Calculated properties

## Si–H bond-breaking reaction of SiH(OH)2-H with HF in water, 3 further explicit waters, etchant at 1 mol/L, associative path
ωB97M-V/C-PCM//B3LYP-D4 results
remark: this method missed its lab check
Gibbs energy of activation at 25 °C taken as the largest increase from the reactants or any preceding minimum: 72.4 kJ/mol
log10 of the Eyring rate constant per bond (s⁻¹) at 25 °C and 1 M etchant: 0.1

## oxidative attack of H2O2 on the Si–Si bond of SiH2(SiH3)–SiH3 (a cluster representing silicon) in water, no further explicit waters, etchant at 1 mol/L, one-step oxidation
ωB97M-V/SMD//B3LYP-D4 results
remark: this method missed its lab check
Gibbs energy of activation at 25 °C taken as the largest increase from the reactants or any preceding minimum: 158.2 kJ/mol
log10 of the Eyring rate constant per bond (s⁻¹) at 25 °C and 1 M etchant: -14.9
decimal logarithm of the second-order Eyring rate coefficient per bond in dm³ mol⁻¹ s⁻¹ at 25 °C and infinite dilution: -14.9

## aqueous Ta-O scission with HF as the etching species (TaO(OH)2-OTaO(OH)2 cluster for Ta2O5), 2 further explicit waters, etchant at 1 mol/L, an alternative to the lowest path found, a path on which the metal first binds the new group
ωB97M-V/SMD//B3LYP-D4 results
remark: this method missed its lab check; the metal has fewer neighbors than in many solids, so may react far more easily than its film; the metal may hold too few waters; ωB97M-V's barriers on metals are below measured ones; forms with a further bridge, which can be much lower, were left out
Gibbs energy of activation at 25 °C taken as the largest increase from the reactants or any preceding minimum: 74.0 kJ/mol

## hydrolysis of the Si–O bond in the SiO2 cluster model Si(OH)3-OSi(OH)2F by H2O in aqueous solution, 3 further explicit waters, in pure water, associative path
ωB97M-V/C-PCM//B3LYP-D4 results
remark: this method missed its lab check
Gibbs energy of activation at 25 °C taken as the largest increase from the reactants or any preceding minimum: 86.8 kJ/mol
log₁₀(k_TST/s⁻¹) per bond (pure H₂O, 25 °C): -2.4

## the aqueous cleavage of the Zr-O bond of Zr(OH)2F-OZr(OH)3 (a cluster model of ZrO2) by HCl, 3 further explicit waters, etchant at 1 mol/L, its parts already together, a path on which the metal first binds the new group
ωB97M-V/C-PCM//B3LYP-D4 results
remark: this method missed its lab check; the metal has fewer neighbors than in many solids, so may react far more easily than its film; the metal may hold too few waters; ωB97M-V's barriers on metals are below measured ones; forms with a further bridge, which can be much lower, were left out
Gibbs energy of activation at 25 °C taken as the largest increase from the reactants or any preceding minimum on or off the reaction path: 66.6 kJ/mol

## the aqueous cleavage of the Si-Si bond of SiH2(SiH3)-SiH3 (a cluster model of silicon) by F⁻, no further explicit waters, etchant at 1 mol/L, associative path
LC-ωPBE-D3(BJ)/SMD//B3LYP-D4 results
remark: this method missed its lab check; rough, as its top isn't a saddle; with so few waters the barrier may be far off
Gibbs energy of activation at 25 °C taken as the largest increase from the reactants or any preceding minimum: 66.2 kJ/mol
log10 of the Eyring rate constant per bond (s⁻¹) at 25 °C and 1 M etchant: 1.2

## reaction in which peracetic acid oxidizes the Si–Sn bond of the SiGeSn model cluster Si(OH)3–SnH3 in water, 3 further explicit waters, etchant at 1 mol/L, a second alternative to the lowest path found, multistep oxidation
ωB97M-V/C-PCM//B3LYP-D4 results
remark: this method missed its lab check
Gibbs energy of activation at 25 °C taken as the largest increase from the reactants or any preceding minimum: 82.7 kJ/mol

## the aqueous cleavage of the Si-Si bond of SiF3-Si(SiH3)2GeH3 (a cluster model of SiGe) by F⁻, 3 further explicit waters, etchant at 1 mol/L, an alternative to the lowest path found, associative path
PBE0-D3(BJ)/SMD//B3LYP-D4 results
remark: this method missed its lab check; rough, as a constrained structure stands in for a saddle
Gibbs energy of activation at 25 °C taken as the largest increase from the reactants or any preceding minimum: 47.9 kJ/mol

## aqueous-phase scission of the scandium–oxygen bond in ScF2(H2O)-OSc(OH)2(H2O) (a molecular model for Sc2O3) by the HF2⁻ ion, 3 further explicit waters, etchant at 1 mol/L, a path on which the metal first binds the new group
PBE0-D3(BJ)/SMD//B3LYP-D4 results
remark: this method missed its lab check; the metal has fewer neighbors than in many solids, so may react far more easily than its film; the metal may hold too few waters; ωB97M-V's barriers on metals are below measured ones; forms with a further bridge, which can be much lower, were left out
Gibbs energy of activation at 25 °C taken as the largest increase from the reactants or any preceding minimum: 34.9 kJ/mol
log10 of the Eyring rate constant per bond (s⁻¹) at 25 °C and 1 M etchant: 6.7

## aqueous HO2⁻ etch step that breaks the Zr-O bond of the ZrO2 model cluster Zr(OH)3-OZr(OH)3 but not the etchant's O-O bond, 3 further explicit waters, etchant at 1 mol/L, a second alternative to the lowest path found, a path on which the metal first binds the new group
LC-ωPBE-D3(BJ)/SMD//B3LYP-D4 results
remark: this method missed its lab check; the metal has fewer neighbors than in many solids, so may react far more easily than its film; the metal may hold too few waters; ωB97M-V's barriers on metals are below measured ones; forms with a further bridge, which can be much lower, were left out
Gibbs energy of activation at 25 °C taken as the largest increase from the reactants or any preceding minimum: 40.7 kJ/mol

## the aqueous oxidation of the Ge-H bond of GeH(GeH3)(OH)-H (a cluster model of germanium) by H2O2, 3 further explicit waters, etchant at 1 mol/L, an alternative to the lowest path found, one-step oxidation
PBE0-D3(BJ)/SMD//B3LYP-D4 results
remark: this method missed its lab check; ωB97M-V's barriers for Ge and SiGe are far above those from measured etch rates
Gibbs energy of activation at 25 °C taken as the largest increase from the reactants or any preceding minimum: 123.4 kJ/mol

## aqueous-phase scission of the silicon–oxygen bond in Si(OH)2F-OSiH3 (a molecular model for SiO2) by the HF2⁻ ion, 2 further explicit waters, etchant at 1 mol/L, an alternative to the lowest path found, associative path
r2SCAN-D4/SMD//B3LYP-D4 results
remark: this method missed its lab check
Gibbs energy of activation at 25 °C taken as the largest increase from the reactants or any preceding minimum: 30.8 kJ/mol

## cleavage of the Si–H bond in the SiGe cluster model SiH(GeH3)(OH)-H by aqueous F⁻, 3 further explicit waters, etchant at 1 mol/L, an alternative to the lowest path found, associative path
ωB97M-V/SMD//B3LYP-D4 results
remark: this method missed its lab check; rough, as a constrained structure stands in for a saddle
Gibbs energy of activation at 25 °C taken as the largest increase from the reactants or any preceding minimum: 89.7 kJ/mol

## acid hydrolysis of the Si–C bond in the low-k organosilicate cluster model Si(CH3)(OH)2-CH3 by aqueous H3O⁺, 3 further explicit waters, etchant at 1 mol/L, an alternative to the lowest path found, direct path with no adduct
PBE0-D3(BJ)/SMD//B3LYP-D4 results
remark: this method missed its lab check; probably too high, as the hydronium must stay beside the bond
Gibbs energy of activation at 25 °C taken as the largest increase from the reactants or any preceding minimum: 168.1 kJ/mol

## aqueous etch step in which HF2⁻ breaks the Si-O bond of the SiH(CH3)2-OSiH3 cluster (a model for a silylated oxide or low-k layer), 3 further explicit waters, etchant at 1 mol/L, associative path
ωB97M-V/C-PCM//B3LYP-D4 results
remark: this method missed its lab check
Gibbs energy of activation at 25 °C taken as the largest increase from the reactants or any preceding minimum: 84.9 kJ/mol
log10 of the Eyring rate constant per bond (s⁻¹) at 25 °C and 1 M etchant: -2.1

## H3PO4-mediated Si–O bond hydrolysis in SiF3–OSi(OH)F2 (SiO2 cluster model) in water, 3 further explicit waters, etchant at 1 mol/L, a second alternative to the lowest path found, associative path
ωB97M-V/C-PCM//B3LYP-D4 results
remark: this method missed its lab check; rough, as a constrained structure stands in for a saddle
Gibbs energy of activation at 25 °C taken as the largest increase from the reactants or any preceding minimum: 60.3 kJ/mol

## aqueous H2SO5 oxidation of the Si-C bond in a Si(OSiH3)(OH)2-CH3 cluster representing low-k SiCOH, 3 further explicit waters, etchant at 1 mol/L, its parts already together, multistep oxidation
LC-ωPBE-D3(BJ)/SMD//B3LYP-D4 results
remark: this method missed its lab check
Gibbs energy of activation at 25 °C taken as the largest increase from the reactants or any preceding minimum: 174.2 kJ/mol
per-bond log10 TST rate (rate in s⁻¹) for 1 M preassociated etchant at T = 25 °C: -17.7

## NH4⁺-assisted cleavage by F⁻ of the Ge–Si bond in a GeH3-SiH3 cluster representing SiGe in water, 3 further explicit waters, etchant at 1 mol/L, its parts already together, an alternative to the lowest path found, direct path with no adduct
ωB97M-V/C-PCM//B3LYP-D4 results
remark: this method missed its lab check; rough, as a constrained structure stands in for a saddle; ωB97M-V's barriers for Ge and SiGe are far above those from measured etch rates
Gibbs energy of activation at 25 °C taken as the largest increase from the reactants or any preceding minimum: 176.1 kJ/mol

## aqueous-phase oxidation of In(OH)2(H2O)-AsH2 (a model cluster for InAs) with H2O2 at the In-As bond, 6 further explicit waters, etchant at 1 mol/L, multistep oxidation
PBE0-D3(BJ)/SMD//B3LYP-D4 results
remark: this method missed its lab check; the metal has fewer neighbors than in many solids, so may react far more easily than its film; the metal may hold too few waters; ωB97M-V's barriers on metals are below measured ones
Gibbs energy of activation at 25 °C taken as the largest increase from the reactants or any preceding minimum: 115.0 kJ/mol
log10 of the Eyring rate constant per bond (s⁻¹) at 25 °C and 1 M etchant: -7.3

## aqueous Ga-As scission with HF as the etching species (Ga(OH)2(H2O)-AsH2 cluster for GaAs), 6 further explicit waters, etchant at 1 mol/L, an alternative to the lowest path found, a path on which the metal first binds the new group
ωB97M-V/SMD//B3LYP-D4 results
remark: this method missed its lab check; the metal has fewer neighbors than in many solids, so may react far more easily than its film; the metal may hold too few waters; ωB97M-V's barriers on metals are below measured ones
Gibbs energy of activation at 25 °C taken as the largest increase from the reactants or any preceding minimum: 84.2 kJ/mol

## Si-N bond breaking by H2O (aqueous, Si3N4 cluster model SiF3-N(SiH3)2), no further explicit waters, etchant at 1 mol/L, an alternative to the lowest path found, associative path
DLPNO-CCSD(T)/CBS//B3LYP-D4 plus ωB97M-V/SMD solvation results
remark: this method missed its lab check; ωB97M-V's Si-N barriers are far below those from measured etch rates
Gibbs energy of activation at 25 °C taken as the largest increase from the reactants or any preceding minimum: 125.1 kJ/mol

## aqueous oxidation of the Si-Si bond of SiF-Si at a corner of a ten-atom cage cut from silicon and capped with H, as on a (111) face (a cluster model of silicon) by H2SO5, 3 further explicit waters, etchant at 1 mol/L, its parts already together, one-step oxidation
PBE0-D3(BJ)/SMD//B3LYP-D4 results
remark: this method missed its lab check
Gibbs energy of activation at 25 °C taken as the largest increase from the reactants or any preceding minimum: 101.5 kJ/mol
per-bond log10 TST rate (rate in s⁻¹) for 1 M preassociated etchant at T = 25 °C: -5.0

## the aqueous cleavage of the Hf-N bond of Hf(OH)3-NHHf(OH)3 (a cluster model of the oxidised surface of a nitride of Hf) by HF, 3 further explicit waters, etchant at 1 mol/L, a path on which the metal first binds the new group
LC-ωPBE-D3(BJ)/SMD//B3LYP-D4 results
remark: this method missed its lab check; the metal has fewer neighbors than in many solids, so may react far more easily than its film; the metal may hold too few waters; ωB97M-V's barriers on metals are below measured ones; forms with a further bridge, which can be much lower, were left out
Gibbs energy of activation at 25 °C taken as the largest increase from the reactants or any preceding minimum: 68.0 kJ/mol
log10 of the Eyring rate constant per bond (s⁻¹) at 25 °C and 1 M etchant: 0.9

## the aqueous cleavage of the Si-O bond of Si(OH)F2-OSiH3 (a cluster model of SiO2) by water, 1 further explicit water, in pure water, associative path
LC-ωPBE-D3(BJ)/SMD//B3LYP-D4 results
remark: this method missed its lab check
Gibbs energy of activation at 25 °C taken as the largest increase from the reactants or any preceding minimum: 65.5 kJ/mol
log₁₀(k_TST/s⁻¹) per bond (pure H₂O, 25 °C): 1.3

## HF-assisted hydrolysis of the Si–N bond in the silicon nitride cluster model Si(OH)3-NH2 in aqueous solution, 3 further explicit waters, etchant at 1 mol/L, an alternative to the lowest path found, associative path
LC-ωPBE-D3(BJ)/SMD//B3LYP-D4 results
remark: this method missed its lab check; ωB97M-V's Si-N barriers are far below those from measured etch rates
Gibbs energy of activation at 25 °C taken as the largest increase from the reactants or any preceding minimum: 18.3 kJ/mol

## oxidation of the Si-C bond in Si(OH)2F-CH3 (a low-k organosilicate cluster model) by peroxyacetic acid in aqueous solution, 3 further explicit waters, etchant at 1 mol/L, an alternative to the lowest path found, multistep oxidation
LC-ωPBE-D3(BJ)/SMD//B3LYP-D4 results
remark: this method missed its lab check
Gibbs energy of activation at 25 °C taken as the largest increase from the reactants or any preceding minimum: 182.5 kJ/mol

## Ge–F bond-breaking reaction of Ge(OH)3-F with HF in water, 3 further explicit waters, etchant at 1 mol/L, an alternative to the lowest path found, associative path
DLPNO-CCSD(T)/CBS//B3LYP-D4 plus ωB97M-V/SMD solvation results
remark: this method missed its lab check
Gibbs energy of activation at 25 °C taken as the largest increase from the reactants or any preceding minimum: 50.3 kJ/mol

## the aqueous cleavage of the Si-O bond of SiF3-OTi(OH)3 (a cluster model of a silicate of Ti) by water (helped by H3PO4), 3 further explicit waters, etchant at 1 mol/L, associative path
r2SCAN-D4/SMD//B3LYP-D4 results
remark: this method missed its lab check; the metal has fewer neighbors than in many solids, so may react far more easily than its film; the metal may hold too few waters; forms with a further bridge, which can be much lower, were left out
Gibbs energy of activation at 25 °C taken as the largest increase from the reactants or any preceding minimum on or off the reaction path: 53.5 kJ/mol
log10 of the Eyring rate constant per bond (s⁻¹) at 25 °C and 1 M etchant: 3.4

## reaction of the SiCN model cluster Si(CH3)(NH2)2-NHSiH3 with two molecules of HF in water that breaks the Si–N bond, 3 further explicit waters, etchant at 1 mol/L, its parts already together, an alternative to the lowest path found, associative path
r2SCAN-D4/SMD//B3LYP-D4 results
remark: this method missed its lab check; ωB97M-V's Si-N barriers are far below those from measured etch rates
Gibbs energy of activation at 25 °C taken as the largest increase from the reactants or any preceding minimum: 40.7 kJ/mol

## Si-O bond-breaking step in wet etching of Hf silicate by aqueous HF (cluster model SiF3-OHf(OH)3), 3 further explicit waters, etchant at 1 mol/L, associative path
ωB97M-V/C-PCM//B3LYP-D4 results
remark: this method missed its lab check; the metal has fewer neighbors than in many solids, so may react far more easily than its film; the metal may hold too few waters; forms with a further bridge, which can be much lower, were left out
Gibbs energy of activation at 25 °C taken as the largest increase from the reactants or any preceding minimum: 37.5 kJ/mol
log10 of the Eyring rate constant per bond (s⁻¹) at 25 °C and 1 M etchant: 6.2

## aqueous cleavage of the Ge-H bond of Ge(GeH3)3-H (a cluster model of germanium) by HF with H3O⁺, 3 further explicit waters, etchant at 1 mol/L, its parts already together, direct path with no adduct
ωB97M-V/SMD//B3LYP-D4 results
remark: this method missed its lab check; ωB97M-V's barriers for Ge and SiGe are far above those from measured etch rates
Gibbs energy of activation at 25 °C taken as the largest increase from the reactants or any preceding minimum: 130.0 kJ/mol
per-bond log10 TST rate (rate in s⁻¹) for 1 M preassociated etchant at T = 25 °C: -10.0

## the aqueous cleavage of the Ge-Ge bond of GeH(GeH3)2-GeH3 (a cluster model of germanium) by acid hydrolysis with H3O⁺, 3 further explicit waters, etchant at 1 mol/L, dissociative path
ωB97M-V/SMD//B3LYP-D4 results
remark: this method missed its lab check; ωB97M-V's barriers for Ge and SiGe are far above those from measured etch rates
Gibbs energy of activation at 25 °C taken as the largest increase from the reactants or any preceding minimum: 193.0 kJ/mol
log10 of the Eyring rate constant per bond (s⁻¹) at 25 °C and 1 M etchant: -21.0
decimal logarithm of the second-order Eyring rate coefficient per bond in dm³ mol⁻¹ s⁻¹ at 25 °C and infinite dilution: -21.0